Calculated properties

CoNiPdPt (Pmmm, No. 47)
functional: MACE-MPA-0 (machine-learned potential)
K_0: 202 GPa